Calculated properties

We ran r²SCAN on ordered InP0.5As0.5 (P-4m2, tetragonal) (+4.5% shear strain between [001] and [100]) (remark: without LO-TO splitting) and found that its ω_max(Γ) is 303 cm⁻¹.
When SnGe2SiO8 (Cmm2, orthorhombic) is calculated with rigid-ion Morse (force field) (remark: without LO-TO splitting), the ω_max(Γ) is 965 cm⁻¹.